Compound & Space group & System & Theory & Result \\
\hline
SrCuSi$_3$ & I4mm, No. 107 & neutral vacancy on the Si sublattice (4-fold site), 25-atom cell & DFT-r2SCAN & near-Fermi-level density of states (DOS, window half-width ≈ 0.4 eV) 0.262 states/eV per atom \\
Ca$_2$MgInO & P4/mmm, No. 123 & - & DFT-HSE06 & near-Fermi-level density of states (DOS, window half-width ≈ 0.4 eV) 0.223 states/eV per atom \\
TaNbV$_{10}$ & C2/m, No. 12 & - & PBEsol+SOC & near-Fermi-level density of states (DOS, window half-width ≈ 0.4 eV) 1.562 states/eV per atom; E$_{mix}$ (ref. NbV$_5$ and TaV$_5$, both Cmmm) 0.867 meV atom⁻¹ \\
ZrRhNiIn & F-43m & neutral Rh vacancy, 32-atom cell & DFT-HSE06 & near-Fermi-level density of states (DOS, window half-width ≈ 0.4 eV) 0.564 states/eV per atom \\
Ta$_2$CSeS & P2/m, No. 10 & - & vdW-DF-cx & near-Fermi-level density of states (DOS, window half-width ≈ 0.4 eV) 0.240 states/eV per atom \\
Cu$_9$Sn$_2$Sb & C2/m, No. 12 & Ag substituting for Cu (site 1 of 4), 1 in 36 & r²SCAN+SOC & near-Fermi-level density of states (DOS, window half-width ≈ 0.4 eV) 0.269 states/eV per atom \\
CuInAl & Ima2, No. 46 & Zn substituting for Al, 25% Zn & MS2 & near-Fermi-level density of states (DOS, window half-width ≈ 0.4 eV) 0.324 states/eV per atom \\
Mg$_{15}$Si & P$\bar{6}$m2, No. 187 & - & DFT-HSE06 & near-Fermi-level density of states (DOS, window half-width ≈ 0.4 eV) 0.342 states/eV per atom \\